DFT results

r²SCAN+rVV10 run on C16H12BrMnN2O3S (P-1) finished: S quadrupolar coupling constant CQ (absolute value) = 39.1 MHz, highest S NQR frequency = 21.5 MHz, electric field gradient Vzz at Br = 32.4 ×10²¹ V/m², asymmetry parameter of the electric field gradient at Br = 0.05, Br quadrupolar coupling constant CQ (absolute value) = 242 MHz, highest Br NQR frequency = 121 MHz
r²SCAN run on Ca3HfNb3N8 (R-3m, #166) finished: Hf quadrupolar coupling constant CQ (absolute value) = 416 MHz, highest Hf NQR frequency = 89.1 MHz, electric field gradient Vzz at Nb = 5.45 ×10²¹ V/m², asymmetry parameter of the electric field gradient at Nb = 0.21, Nb quadrupolar coupling constant CQ (absolute value) = 42.1 MHz, highest Nb NQR frequency = 7.00 MHz